Calculated properties

Crystal & Method & Remark & Result \\
\hline
SrHfO₃(010) [Pnma]/SrRuO₃(010) [Pnma] junction & r²SCAN+rVV10 & this method missed its lab check & static dielectric constant ε⊥ of the film perpendicular to its plane 28.6 \\
1L ZrSe₃/ZrN(100) interface & r²SCAN+rVV10 with HSE06 band edges & the sheet didn't stay whole; this method failed a lab check: a barrier's change between two contacts, against spectra & Schottky barrier height for electrons 0.211 eV; Schottky barrier height for holes 1.013 eV \\
In0.1875Ga0.8125N/GaN on In0.375Al0.625N(10−10) & HSE06 + spin-orbit coupling & - & conduction band discontinuity ΔEc (positive if higher in GaN) 0.389 eV; computed band gap of In₀.₁₈₇₅Ga₀.₈₁₂₅N 2.445 eV; computed band gap of GaN 2.883 eV \\
P4/mmm MnGa(001) on P4/nmm ThOS(001) & r²SCAN+rVV10 & this method failed a lab check: work of separation & interface separation energy 1.74 J m-2 \\